DFT results

formula & space group & system & theory & remark & result \\
\hline
TaN & P$\bar{6}$2m & Rh in solid solution, rich limits from the elemental reference phases or the onset of spontaneous vacancy formation, neglecting secondary compound phases & DFT-r2SCAN & not checked against measurements; may not be converged with the cell's size; this route is in doubt & equilibrium interstitial diffusion activation energy Q in the Ta-rich limit, measured from its lowest-energy site 6.50 eV; equilibrium interstitial diffusion activation energy Q in the N-rich limit, measured from its lowest-energy site 9.20 eV \\
AlAs & - & Si–O defect pair (Si$_{\mathrm{Al}}$–O$_{\mathrm{As}}$), charge 0, C3v symmetry, local vibrational mode: the 2nd highest of 8, mostly of atoms other than the defect's O and Si & HSE06 at r2SCAN's lattice & may lie within the host's longitudinal optical band & harmonic frequency calculated in the 64-atom host supercell with one k-point 417 cm⁻¹ \\
OH/4H-SiC(0001) (1 ML, Si on-top sites) & - & band of the Si-O stretch of OH bonded to Hf and Si (2 modes per cell) at the reacting site after the step O-H* + HfCl4 → O-HfCl3* + HCl, cell covering 1.0 square nanometres & rev-vdW-DF2 & an idealized termination; the product may have lower forms & mean internuclear distance r of the bonds taking part in the stretch 1.712 Å \\
CH$_3$CH$_2$OH adsorbed on Rh(111) already carrying 3.0 CH$_2$CHCH$_2$ adsorbates per square nanometre & - & 1.01 nm² of surface per periodic cell & rev-vdW-DF2 & - & d$_{max}$(C-H) within the adsorbate 1.11 Å; intramolecular C–C bond length of the adsorbed species 1.52 Å; r(C–O) within the adsorbate 1.43 Å; r(O–H) within the adsorbate 0.99 Å \\
fluorinated ($\bar{1}$11) surface of monoclinic ZrO$_2$ with 18.0 F atoms per nm² & - & ligand transfer F* + AlCl(CH3)2 → Cl* + AlF(CH3)2, which hands Cl to a top Zr atom (originally bonded to 5 F and 3 O; already with 2 Cl in place of as many F), simulation cell with a 1.33 nm² cross-section parallel to the surface & transition-state theory on rev-vdW-DF2//r2SCAN+rVV10 & r2SCAN+rVV10 missed its lab check on barriers; the products lie above the transition state; the starting surface has a lower form; the surface is metastable, as it has a lower form & log10 r (r in s⁻¹ per free site) from the gas phase at 1 Torr, 150 °C 2.9; log10 r (r in s⁻¹ per free site) from the gas phase at 1 Torr, 250 °C 2.2; log10 r (r in s⁻¹ per free site) from the gas phase at 1 Torr, 350 °C 1.7; log10 of the rate constant (s⁻¹) from the adsorbed state at 150 °C 3.0; log10 of the rate constant (s⁻¹) from the adsorbed state at 250 °C 4.7; log10 of the rate constant (s⁻¹) from the adsorbed state at 350 °C 5.9 \\
zinc blende gallium arsenide & No. 216 & Ga-site Tc, charge 0, atom: As with 1 Tc at 2.39 Å and 3 Ga at 2.47 Å, 2.4 Å from the defect & r2SCAN ΔSCF & such values missed their lab check; one k-point can split like atoms by about 0.3 eV & change in arsenic 3d binding energy from its perfect-crystal value -0.12 eV; initial-state contribution to the As 3d core-level shift relative to the perfect crystal -0.05 eV; screening contribution to the As 3d binding-energy shift with respect to the pristine crystal -0.07 eV \\
InAl$_3$P$_4$ & P$\bar{4}$3m & Al-site Ba (Ba$_{\mathrm{Al}}$), alloy with ordered site occupancies & DFT-HSE06 & the host's gap may be too narrow; not checked against measurements & E(0/2+) - E$_{VBM}$ 0.33 eV; E$_{CBM}$ - E(0/2+) 2.07 eV; E(-/0) - E$_{VBM}$ 0.92 eV; E$_{CBM}$ - E(-/0) 1.48 eV \\
SiH$_3$N(CH$_3$)$_2$ adsorbed on the PF$_3$-precovered (2.6 nm⁻²), Ni/Si-terminated NiSi(111) surface & - & 1.16 nm² of surface per periodic cell & rev-vdW-DF2 & the layer rearranges into a higher form than its reference, and a lower one may exist; an adsorbed state may be short-lived & d$_{max}$(Si-H) within the adsorbate 1.75 Å \\
buckled-dimer Si$_{0.5}$Ge$_{0.5}$(100)p(2×2) surface without adsorbates & - & C atom (bonded to 2 O, and to Ge of the surface) of intact adsorbed CO2, surface coverage 0.82 nm⁻² & HSE06 ΔSCF on r2SCAN+rVV10 geometries & one random arrangement of the alloy; less sure, as electrons probably drifted into a level that the hole pulls down & E$_B$(C 1s) (adsorbate-free surface E$_{vac}$ = 0, calibrated to one experimental line) 292.14 eV \\
Hf atom occupying an Ta site in amorphous Ta$_{75}$Si$_{25}$ & - & mean value over the sites sampled & DFT-r2SCAN & not checked against measurements; a learned potential made the glass & substitutional formation energy referenced to bulk Hf and bulk Ta 0.30 eV \\
non-crystalline Al$_2$O$_3$ with OH, rearranged, then with 3.6 fluorine per nm² replacing OH & - & recoil ejection of AlF from the surface, collective outward surface-normal recoil of 28.56 eV on AlF with its co-shared ligands, 4 Al-O and 1 F-Al substrate bonds, Al 2.39 Å below the highest atom, 1.11 nm² cell, 0 K, one trajectory & r2SCAN molecular dynamics & a learned potential made the glass & maximum pull-back force F$_{max}$(AlF) 6.72 eV/Å; height gain of the AlF at peak restoring force 2.43 Å; AlF exit angle relative to the normal as it clears the surface 19 deg; E$_∥$ of AlF as it clears the surface 0.43 eV; ro-vibrational KE of AlF upon detachment from the surface 0.44 eV; kinetic energy of the substrate when the AlF group clears the surface 4.82 eV \\
Si(100)-(2×1), with one H on each dimer atom & - & band of the symmetric C-H stretch of CH3 bonded to O (2 modes per cell) at the reacting site after the step Si-H* + SiPh(OMe)3 → Si-SiPh(OMe)2* + MeOH, 1.2 nm² cell & rev-vdW-DF2 & not checked against measurements; the product may have lower forms & infrared intensity I$_⊥$ (per cell, field perpendicular to the surface plane) 24 km/mol \\
amorphous In-Ga-Zn oxide (In:Ga:Zn = 1:3:6) & - & O atom (bonded to 1 Ga and 2 Zn at 1.79 to 1.96 Å), defect-free, quenched sample 5 & LAK on r2SCAN geometries & such values missed their lab check; a learned potential made the glass & ¹⁷O QCC (C_Q) 4.65 MHz \\
shorted Zn$_{0.67}$Mg$_{0.33}$O thin-film capacitor (wurtzite structure, (0001) orientation) with MoN(0001) electrodes terminated by molybdenum & - & 8 cation planes thick, ordered alloy with zigzag chains of the rarer cation, NiAs-type MoN strained to fit the film, single domain & RPBE on r2SCAN+rVV10 geometries & not checked against measurements; an interface reacted; carriers spilled into the film in r2SCAN+rVV10, so barriers and fields reflect a pinned band edge, not the interface & out-of-plane electric field E$_z$ inside the film (negative if antiparallel to P) -2.2 MV/cm \\
Ba-substituted polar orthorhombic HfO$_2$ with Ba on 6.25% of cation sites and 3.12% of the O sites vacant to compensate it & - & ε$_{xx}$ = ε$_{yy}$ = +2% referred to the polar phase's (001) plane, this phase's own lowest-energy orientation, one SQS realization, Hf$_{30}$Ba$_2$O$_{62}$ & r2SCAN+rVV10 & not checked against measurements & pseudocubic short-axis length 4.974 Å; intermediate pseudocubic lattice parameter 5.114 Å; long-axis lattice parameter of the pseudocubic cell 5.384 Å \\
amorphous SiO$_2$ with fluorine, reconstructed & - & one impact of a neutral 50 eV Ar atom, impact at θ$_i$ = 30°, aimed 1.24 Å off O lying 2.6 Å below the top and 1.90 Å off Si lying 4.0 Å below the top, slab held at 0 K, depths counted downward from the highest host atom, negative above it & r2SCAN molecular dynamics & one trajectory, not a mean; a learned potential made the glass & potential energy change at 0.8 fs -0.02 eV; potential energy change at 5 fs 0.03 eV; potential energy change at 9.2 fs 0.23 eV; potential energy change at 13.4 fs 0.60 eV; potential energy change at 17.6 fs 0.96 eV; potential energy change at 21.9 fs 1.83 eV \\